{"compound": "C₇H₁₅F₆N₂O₂P", "space_group": "P2₁, #4", "method": "r²SCAN+rVV10", "effective mass of holes in the a direction [mₑ]": 1.3, "b-axis hole effective mass [mₑ]": 4.4}